Within r2SCAN+U+rVV10, trigonal Rb3KMn2Cl9 (P-3m1) is found to have an atomic volume of 28 Å³/atom.